Calculated properties

With ωB97M-V/SMD//B3LYP-D4 with no outer waters, we obtain for aqueous-phase [Cd(OH)(H₂O)₅]+ (octahedral structure, 2S + 1 = 1) a Cd charge in Knizia's intrinsic atomic orbital scheme of 1.57 e, an average H2O ligand charge (IAO) of 0.05 e, an IAO charge on the hydroxide ligand of -0.83 e and a most positive H atomic charge (IAO) of 0.429 e.